Computed values

compound & symmetry & functional & energy of mixing from MgGa2S2Se2 and MgAl2S2Se2 in the P1 structure [meV/atom] \\
\hline
ordered MgAl0.5Ga1.5S2Se2 & P1 & r²SCAN & 0.660 \\